{"compound": "MnIr4CuGa2", "space_group": "P4/mmm", "method": "GGA-PBEsol", "remark": "not the ground state", "formation energy per atom [eV per atom]": -0.24}
{"compound": "PdAu2F5", "space_group": "C2/m", "method": "vdW-DF3-opt2", "remark": "doubtful: it includes the strain energy of another functional's geometry", "formation energy per atom [eV per atom]": -0.89}
{"compound": "Cr2FeN", "space_group": "P63/mmc", "method": "r²SCAN", "remark": "doubtful: a missing or small moment may come from starting with too little spin, or none", "formation energy per atom [eV per atom]": 0.16}
{"compound": "GeC", "space_group": "P-6m2", "method": "r²SCAN", "formation energy per atom [eV per atom]": 1.65}
{"compound": "IrInS4", "space_group": "P2/m", "method": "GGA-PBEsol", "formation energy per atom [eV per atom]": -0.44}
{"compound": "YZn2Sn2", "space_group": "P4/nmm", "method": "r²SCAN", "formation energy per atom [eV per atom]": -0.20}
{"compound": "C18H10I2O2S2", "space_group": "P21/c", "method": "rVV10", "formation energy per atom [eV per atom]": -0.15}
{"compound": "Eu5Pb2P6", "space_group": "Pbam", "method": "PBE+U", "formation energy per atom [eV per atom]": -0.77}
{"compound": "NbSnS3Se", "space_group": "P3m1", "method": "r²SCAN", "remark": "doubtful: it includes the strain energy of another functional's geometry", "formation energy per atom [eV per atom]": -0.77}
{"compound": "Mg3CdZn3O7", "space_group": "R3m", "method": "r²SCAN", "formation energy per atom [eV per atom]": -2.09}
{"compound": "HgMnSeTe", "space_group": "P3m1", "method": "LDA", "remark": "doubtful: it includes the strain energy of another functional's geometry", "formation energy per atom [eV per atom]": 0.11}
{"compound": "PtRh5Al6", "space_group": "Cmmm", "method": "PET-OMat-S (machine-learned potential)", "formation energy per atom [eV per atom]": -1.05}
{"compound": "BeZn3TeS3", "space_group": "Imm2", "system": "Cm chemical order, 42% hetero-pairs", "method": "rSCAN", "formation energy per atom [eV per atom]": -0.85}
{"compound": "Ba4Hf3S10", "space_group": "I4/mmm", "method": "HSE", "remark": "doubtful: it includes the strain energy of another functional's geometry", "formation energy per atom [eV per atom]": -2.06}
{"compound": "Sn4TiSSe9", "space_group": "P3m1", "method": "HSE", "remark": "doubtful: it includes the strain energy of another functional's geometry", "formation energy per atom [eV per atom]": -0.52}
{"compound": "BaPrAlO4", "space_group": "I4mm", "method": "r²SCAN", "remark": "doubtful: the cell isn't fully relaxed", "formation energy per atom [eV per atom]": -3.37}
{"compound": "Sr3Mg2Li2As4", "space_group": "P-3m1", "method": "BEEF-vdW", "formation energy per atom [eV per atom]": -1.01}
{"compound": "Co7Si", "space_group": "Fm-3m", "method": "optB86b-vdW", "remark": "doubtful: it includes the strain energy of another functional's geometry", "formation energy per atom [eV per atom]": -0.11}
{"compound": "Ta3Nb4", "space_group": "R3m", "method": "GGA-PBEsol", "formation energy per atom [eV per atom]": 0.00}
{"compound": "PbOsF6", "space_group": "R-3m", "method": "SCAN+rVV10", "remark": "doubtful: it includes the strain energy of another functional's geometry", "formation energy per atom [eV per atom]": -2.04}
{"compound": "K2TiFCl4", "space_group": "P4/mmm", "method": "GGA-PBEsol", "formation energy per atom [eV per atom]": -2.15}
{"compound": "Cu3Al2InSe6", "space_group": "C2", "method": "PET-OMat-S+D3(BJ) (machine-learned potential)", "formation energy per atom [eV per atom]": -0.42}
{"compound": "ZnY2SiN4", "space_group": "I-42m", "method": "GGA-PBEsol", "formation energy per atom [eV per atom]": -1.05}
{"compound": "Re13Fe3", "space_group": "Amm2", "method": "GGA-PBEsol", "formation energy per atom [eV per atom]": 0.08}